[r2SCAN] Ca4GeAs (P4/mmm): modulus of rigidity (G) = 26.5 GPa, Young modulus = 65.3 GPa, Poisson's ratio = 0.23, density = 2.90 g cm⁻³, modulus of hydrostatic compression = 40.8 GPa, universal anisotropy index A^U = 0.62
[r2SCAN] La2Pt4Al3Sn (P-4m2): modulus of rigidity (G) = 28.1 GPa, Young modulus = 78.4 GPa, Poisson's ratio = 0.39, density = 10.3 g cm⁻³, modulus of hydrostatic compression = 123 GPa, universal anisotropy index A^U = 1.6
[r2SCAN] Au2ZnSn2 (P21/m): modulus of rigidity (G) = 18.4 GPa, Young modulus = 51.0 GPa, Poisson's ratio = 0.39, density = 11 g cm⁻³, modulus of hydrostatic compression = 73.3 GPa, universal anisotropy index A^U = 1.2
[r2SCAN] Li4Ca3Si2N6 (C2/m): modulus of rigidity (G) = 78.1 GPa, Young modulus = 188 GPa, Poisson's ratio = 0.21, density = 2.87 g cm⁻³, modulus of hydrostatic compression = 106 GPa, universal anisotropy index A^U = 0.19